near-surface O diffusion into the Si-terminated (112) slab of tetragonal WSi2, the most weakly bound atom of an adsorbed layer of 4.8 O atoms/nm² (4 per cell), with the others left on the surface, from its most stable site on the surface to that up to 2.15 Å deep
functional: r²SCAN+rVV10 on rescaled rev-vdW-DF2 geometries
remark: not checked against measurements; a lower route may have been missed; the saddle leads to a state with another adatom moved; not the effective barrier, as the route passes a lower minimum that would trap the atom
transition-state energy relative to the initial state, excluding zero-point energy: 2.89 eV